Computed values

- Th(PO₄)Br (space group No. 14): r2SCAN+rVV10 net magnetization 0.00 μB/atom
- RbSm(CO₃)₂ (space group No. 15): r2SCAN+rVV10 bulk modulus K 63 GPa